Compound & System & Method & Remark & N–Hf distance at the saddle point, longer of two bonds broken by the reaction [angstrom] & Lower bound on the imaginary-mode wavenumber of the transition state [1/cm] \\
\hline
aminated monoclinic HfO2(001), with 3.8 bridging NH2 and 3.8 bridging OH per nm² & etch step *Hf + *NH2 + HCl(g) + H2O(g) → *Hf-Cl + H2O(g) + NH3(g) (HCl turning NH2 into NH3, with H2O as the proton's relay), 1.06 nm² cell & r2SCAN+rVV10 & the surface is metastable, as it has a lower form & 2.38 & 56 \\